DFT results

PBE+D3(BJ) run on HfSSe in P2/m finished: volume = 22.9 Å³ per atom
PET-OMAD-S (machine-learned potential) run on β-NiAl, +2% [111] uniaxial strain (remark: without LO-TO splitting) finished: top zone-centre optical mode = 301 cm-1
PET-OMat-S (machine-learned potential) run on NbMo2N3 in P-6m2, (10-10) biaxial strain, ε = -1% finished: volume = 10.3 Å³ per atom
PET-OMAD-S (machine-learned potential) run on AlIn3Sb2As2 in Cmm2, at 3 GPa finished: volume = 28.3 Å³ per atom
revPBE run on CdPb5O6, isolated sheet finished: electron affinity (EA) = 1.81 eV
PBEsol run on PbAl2ZrO6 in R32 finished: calculated density = 7.148 g cm⁻³, mean nearest-neighbour (NN) spacing = 1.971 angstrom, a-axis length = 5.294 angstrom, c-axis lattice parameter = 12.87 angstrom, avg. NN distance at the Al site (6 neighbors) = 1.920 angstrom
SevenNet-l3i5 (machine-learned potential) run on LaBiAl2O6 in R32 (remark: without LO-TO splitting) finished: top zone-centre optical mode = 713 cm-1
PBEsol run on ordered Hg0.5Zn0.5S in R3m finished: B_0 = 67 GPa
GW (G0W0@PBE) run on ScNaF4 in R-3m, +2.4% [0001] uniaxial strain finished: calculated E_gap = 10.45 eV
r2SCAN run on Cs4MgCo3F12 in Im-3m finished: maximum local spin moment = 2.780 Bohr magnetons
PBE run on In3PSb2 in Cmmm (remark: doubtful: the cell's symmetry or starting geometry may have kept it from a lower structure) finished: E_form = 0.08 eV per atom
AM05 run on 2H-Ge, +1.6% [11-20] uniaxial strain finished: min. optical phonon freq. at Γ (imag. as negative) = 50.11 cm-1